DFT results

| formula | space group | case | functional | remark | result |
|---|---|---|---|---|---|
| Mg14InBi | P-6m2, hexagonal | - | HSEsol | - | electronic density of states near the Fermi level (within about 0.4 eV) 0.358 states/eV per atom |
| ZrMo3S7Te | P3m1, trigonal | neutral Mo vacancy (site 3 of 3), 36 atoms per supercell | vdW-DF2 | - | electronic density of states near the Fermi level (within about 0.4 eV) 0.334 states/eV per atom |
| Mg4Pt5Al | P4/mmm, tetragonal | Ga incorporated on the Al sublattice, 1-in-4 replacement | BEEF-vdW | - | electronic density of states near the Fermi level (within about 0.4 eV) 0.249 states/eV per atom |
| NbSe2 | P-6m2, hexagonal | Sn incorporated on the Se sublattice (site 4 of 4), 1-in-24 replacement | rVV10 | - | electronic density of states near the Fermi level (within about 0.4 eV) 0.730 states/eV per atom |
| Ta2NbMoSe8 | P-6m2, hexagonal | - | rVV10 | - | electronic density of states near the Fermi level (within about 0.4 eV) 0.567 states/eV per atom; Hill-averaged shear modulus G_H 22.45 GPa; Hill-averaged Young's modulus 58.10 GPa; elastic stiffness constant C11 143.4 GPa; elastic stiffness constant C12 47.72 GPa; elastic stiffness constant C13 11.86 GPa |
| Sn2SSeTe2 | C2/m, monoclinic | - | HSE06 hybrid DFT | - | electronic density of states near the Fermi level (within about 0.4 eV) 0.154 states/eV per atom |
| MgCuSnS4 | Imma, orthorhombic | neutral S vacancy (next to 1 Cu, 2 Mg and 1 Sn), 28 atoms per supercell | DFT (PBEsol) | - | electronic density of states near the Fermi level (within about 0.4 eV) 0.502 states/eV per atom |
| NiSiP2 | P3m1 | - | DFT-LDA | - | electronic density of states near the Fermi level (within about 0.4 eV) 0.356 states/eV per atom |
| V6CoPd | Pm-3, cubic | - | BLYP | - | electronic density of states near the Fermi level (within about 0.4 eV) 1.282 states/eV per atom |
| ZrNiCuZn | F-43m | - | r2SCAN meta-GGA | - | electronic density of states near the Fermi level (within about 0.4 eV) 0.654 states/eV per atom |
| Ga5NAs4 | Imm2, orthorhombic | neutral Ga vacancy (next to 2 N), 30 atoms per supercell | HSE12s | - | electronic density of states near the Fermi level (within about 0.4 eV) 0.200 states/eV per atom |
| Nb10Mo | C2/m | neutral Nb vacancy (site 4 of 5), 33-atom cell | DFT (PBEsol) | - | electronic density of states near the Fermi level (within about 0.4 eV) 1.252 states/eV per atom |
| AuCu3 | Pmmm, orthorhombic | Li incorporated on the Au sublattice, 1-in-8 replacement | HSE06 hybrid DFT | - | electronic density of states near the Fermi level (within about 0.4 eV) 0.233 states/eV per atom |
| Nb4InGaB2 | P-6m2, hexagonal | neutral B vacancy, 32 atoms per supercell | MS1 | - | electronic density of states near the Fermi level (within about 0.4 eV) 0.456 states/eV per atom |
| PdPtS4 | Fdd2, orthorhombic | - | r2SCAN meta-GGA | - | electronic density of states near the Fermi level (within about 0.4 eV) 0.504 states/eV per atom |
| Ba2Sr8Mg | P4/mmm, tetragonal | neutral Ba vacancy, 33 atoms per supercell | r2SCAN+SOC | - | electronic density of states near the Fermi level (within about 0.4 eV) 1.413 states/eV per atom |
| MnIr3 | P63/mmc | - | DFT (PBEsol) | not the ground state | electronic density of states near the Fermi level (within about 0.4 eV) 1.027 states/eV per atom; spin polarization around the Fermi energy 38.85 %; Hill-averaged shear modulus G_H 164.8 GPa; Hill-averaged Young's modulus 421.5 GPa; elastic stiffness constant C11 579.8 GPa; elastic stiffness constant C12 174.6 GPa |
| TiMo6Co | C2/m, monoclinic | neutral Co on the Mo site (next to 2 Co, 10 Mo and 2 Ti), 24 atoms per supercell | HSE06 hybrid DFT | - | electronic density of states near the Fermi level (within about 0.4 eV) 0.566 states/eV per atom; spin polarization around the Fermi energy 10.68 %; total magnetic moment per cell 8.857 Bohr magnetons; maximum local spin moment 2.149 Bohr magnetons |
| A15 Nb3Au | - | Li incorporated on the Nb sublattice, 1-in-24 replacement | HSE06 hybrid DFT | - | electronic density of states near the Fermi level (within about 0.4 eV) 0.865 states/eV per atom |
| Sr7Ag3 | P63mc | Au substituting for Ag, 1 in 12 | HSE06 hybrid DFT | - | electronic density of states near the Fermi level (within about 0.4 eV) 0.709 states/eV per atom |
| BaPd5Au7 | C2, monoclinic | neutral Au vacancy (next to 7 Au, 1 Ba and 6 Pd), 26 atoms per supercell | DFT (PBEsol) | - | electronic density of states near the Fermi level (within about 0.4 eV) 0.534 states/eV per atom |
| Co2Al5 | P63/mmc | - | r2SCAN meta-GGA | - | electronic density of states near the Fermi level (within about 0.4 eV) 0.255 states/eV per atom |
| Mg3Rh3In | R-3m | - | r2SCAN meta-GGA | - | electronic density of states near the Fermi level (within about 0.4 eV) 0.283 states/eV per atom |
| Hf4TiW | Amm2, orthorhombic | - | HISS | - | electronic density of states near the Fermi level (within about 0.4 eV) 0.743 states/eV per atom; Ti5W–Hf5W mixing energy (Cmmm endmembers as reference) 50.96 meV/atom |